Calculated properties

HSE06 (partly with r2SCAN force constants) + T-matrix and Boltzmann transport run on 4H-SiC (P63mc), P on Si's site, 4H polytype, quasi-cubic (k) Si site, charge +1, no free-carrier scattering, 1e20 defects/cm³, averaged over directions (remark: the same calculation in r2SCAN missed its lab check on dopants that give free carriers; the defect's scattering is probably a little low) finished: lattice thermal conductivity at 300 K (free paths limited by boundaries to 20 nm) = 32.4 W/(m K), lattice thermal conductivity at 300 K (free paths limited by boundaries to 100 nm) = 94.5 W/(m K), lattice thermal conductivity at 300 K (free paths limited by boundaries to 1000 nm) = 239 W/(m K)